Computed values

PBEsol on HSE06 geometries predicts that N on Ge's site next to a vacancy of Ge in diamond-cubic Ge [Fd-3m] (at the measured lattice, charge -2, spin 1/2, about Cs symmetry, nucleus: Ge with 4 Ge at 2.45 to 2.49 Å, 4.33 Å from the atom with the most spin, mean of 2 alike) (remark: probably depends on the cell's size; sensitive to the k-mesh; the isotropic part lacks core polarization) has an isotropic hyperfine coupling A_iso of the ⁷³Ge nucleus of -7.62 MHz and a ⁷³Ge axial hyperfine parameter b (defined by A∥ = a + 2b) of -1.75 MHz.